Calculated properties

| crystal | symmetry | case | functional | remark | result | expt. |
|---|---|---|---|---|---|---|
| In₂Cu₂BiSb | P4̄m2, tetragonal | - | MS-B86bl | doubtful: it includes the strain energy of another functional's geometry | formation energy 0.0 eV/atom | - |
| iridium disulphide | Pa3̄, cubic | - | LDA | - | density of states within about 0.4 eV of the Fermi level 0.666 states/eV per atom; shear modulus (Hill average) 100.3 GPa; Young's modulus (Hill average) 257.5 GPa; elastic constant C11 344.1 GPa; elastic constant C12 125.1 GPa; elastic constant C44 94.64 GPa | - |
| MgAg₂GeSe₄ | I4̄2m, tetragonal | - | PET-OMat-S (machine-learned potential) | - | formation energy -0.5 eV/atom | - |
| AgAl₂S₄ | P4̄2m, tetragonal | +1% biaxial strain parallel to (001) | r2SCAN+D3(BJ)-ATM | - | density of states within about 0.2 eV of the Fermi level 0.628 states/eV per atom; energy relative to the unstrained cell 1.347 meV/atom; mean in-plane stress, positive in tension 0.880 GPa | - |
| NpP | P63/mmc | - | HSE06 | doubtful: it relaxed to a cell whose proportions differ from the given one's by over 8% | largest spin moment on one atom 3.715 μB; energy relative to the rocksalt structure 37.31 meV/atom | NpP (NaCl type, Fm-3m): ordered moment = 2.3 μB (for Np, larger of two moments in 3+3- structure) |
| Pt₃FePdNi₃ | P4mm, tetragonal | - | PBEsol+DMFT | - | largest lasting moment of a d shell in the paramagnet 2.706 μB; largest instantaneous moment of a d shell 2.894 μB | - |
| CrInO₄ | P3̄m1, trigonal | - | HSE06 | - | density 3.766 g/cm³; mean distance to the nearest neighbour 1.774 Å; lattice constant a 5.599 Å; lattice constant c 7.498 Å; mean distance from the Cr site to its 4 nearest neighbours 1.630 Å | - |
| GaAl₄As₄Sb | Imm2, orthorhombic | - | GGA-PBEsol | - | hole mass (harmonic mean over directions) 0.206 m_e; shear modulus (Hill average) 37.33 GPa; Young's modulus (Hill average) 94.55 GPa; Poisson's ratio (Hill average) 0.266; Vickers hardness (empirical estimate) 5.637 GPa | - |
| In₃Ga₄AlAs₈ | Pm, monoclinic | - | r²SCAN | - | mean distance from the As site to its 4 nearest neighbours 2.530 Å | - |
| ZrSnSi₂O₈ | I4̄, tetragonal | +1.5% biaxial strain parallel to (001) | LDA | - | calculated band gap 2.8 eV | - |
| Ca₂SnSe₄ | Cmmm, orthorhombic | - | GW (G0W0@r2SCAN) | - | calculated smallest direct gap 1.639 eV; median energy of the optical transitions 6.471 eV | - |
| Lu₃CuGeS₇ | P6₃, hexagonal | pressure: 5 GPa | HSE06 | - | calculated smallest direct gap 2.824 eV | - |
| C4H10S | P1 | - | HSE06+D3(BJ) | - | calculated band gap 5.3 eV | - |
| TiMo₂S₈ | P3̄m1, trigonal | pressure: 3 GPa | HSE06+D3(BJ) | doubtful: the cell's symmetry or starting geometry may have kept it from a lower structure | volume 19 Å³/atom | - |
| Ti₅CuNi₂ | P4/mmm, tetragonal | - | EAM (force field) | - | shear modulus (Hill average) 32.45 GPa; Young's modulus (Hill average) 89.02 GPa; highest zone-centre vibration of the computed cell 355.2 cm⁻¹; energy relative to the I4/mmm order -0.254 meV/atom; Poisson's ratio (Hill average) 0.372; longitudinal speed of sound in a polycrystal 5.280 km/s | - |
| Li₂ZnSiSe₂Te₂ | C2, monoclinic | - | GGA-PBEsol | - | volume 25 Å³/atom | - |
| V₂TaGe₆ | C222, orthorhombic | - | MS0 | doubtful: it includes the strain energy of another functional's geometry | formation energy -0.2 eV/atom | - |
| YCu₂Bi₂Te₂O₄ | I4/mmm, tetragonal | - | r2SCAN+D3(BJ) | - | density of states within about 0.4 eV of the Fermi level 0.159 states/eV per atom | - |
| YOBr | R-3m | - | rev-vdW-DF2 | - | bulk modulus 40 GPa | - |
| Li2MnCl4 | I-4 | spins parallel | PBEsol+SOC | - | magnetic moment 0.7 μB/atom | - |
| Ga₂Te₂ClBr | P1̄, triclinic | P1̄ ordering, 50% unlike pairs | r2SCAN+D4 | - | hole mass (harmonic mean over directions) 0.529 m_e; energy relative to the Cm order 0.259 meV/atom | - |
| Ta2Cr2AlC3 | P63/mmc | - | r²SCAN | - | density of states within about 0.4 eV of the Fermi level 0.237 states/eV per atom; spin polarisation near the Fermi level 1.76 %; largest spin moment on one atom 1.796 μB | - |
| AlInSe₃ | R3m, rhombohedral | - | HSEsol | - | calculated smallest direct gap 2.025 eV | - |
| C₄H₇I₂NTe₂ | Cc, monoclinic | +3.6% [001] uniaxial strain | GGA-PBEsol | - | hole mass (harmonic mean over directions) 3.033 m_e | - |